Computed values

compound; space group; functional; remark; ΔHf [eV/atom]
In2GaAlAs3P; Cm, no. 8; WC; doubtful: it includes the strain energy of another functional's geometry; -0.29
TiCu3; P6_3/mmc, no. 194; r2SCAN+SOC; -; -0.02
Cu2SnGeP4; I-4; PBEsol; -; -0.04
Mn2Fe3; Fmmm; mBEEF; doubtful: it includes the strain energy of another functional's geometry; 0.22
Ca2Ta2O7; C2/m, no. 12; SevenNet-0 (machine-learned potential); -; -3.08
InAl3N3Sb; P3m1, no. 156; r²SCAN; -; -0.57
MgHfZn; P4/nmm; HSE06; -; -0.10
Y3PdMg2; P4/mmm, no. 123; TPSS; doubtful: it includes the strain energy of another functional's geometry; -0.34
SrGaP; P4/nmm, no. 129; LDA; doubtful: it includes the strain energy of another functional's geometry; -0.69
MgHfIrGa; F-43m; HSE06; -; -0.60
V6Cu3Ag; Amm2, no. 38; PET-OMat-S (machine-learned potential); -; 0.08
CaCdMgSi2; I-4m2, no. 119; r²SCAN; -; -0.29